{"formula": "amorphous form of InGaZnO₄", "case": "Zn atom (bonded to 4 O; 3.31 Å from the defect) at an O vacancy holding one H (charge -1; as H on metal; the missing O was bonded to 2 In, 1 Ga and 1 Zn; nearest metals In at 2.1 Å, Ga at 2.1 Å, Zn at 2.2 Å, In at 2.3 Å and Zn at 3.3 Å)", "xc": "r²SCAN", "remark": "not checked against measurements; a learned potential made the glass; it may ionize in a larger cell; metals trap two of the electrons, and in HSE06 such forms are almost never as stable as charge +1; without the cell's charged background, about 0.2 eV higher per unit of positive charge; with the core hole its sign may differ", "initial-state contribution to the Zn 1s binding energy shift from the average over Zn atoms in the defect-free film [eV]": -0.21, "initial-state Zn 1s core-level binding energy shift relative to the same atom in the defect-free structure [eV]": -0.12}